Simulation summary

Formula, Space group, System, Method, Computed largest energy gap near the Fermi level [eV], Computed energy separation between the highest filled and lowest empty states [eV], observed
La3AgSnS7, "P63, No. 173", "Cl_{S} (site 2 of 3), 1-in-14 replacement", DFT-LDA, 0.906, 0.173, -
15R-SiC, "R3m, No. 160", -, AM05, 1.841, 1.841, "band gap = 3.0 eV (15R, indirect)"